{"compound": "spinel zinc gallium oxide", "space_group": "Fd-3m", "system": "Rh replacing Zn (Rh_Zn), doped with 25% rhodium", "method": "HSE06", "theoretical largest spacing between adjacent energy levels near the Fermi level [eV]": 2.705, "theoretical energy gap between occupied and unoccupied states [eV]": 2.705, "total spin magnetic moment of the cell [Bohr magnetons]": 3, "highest spin moment of any atom [Bohr magnetons]": 2.076}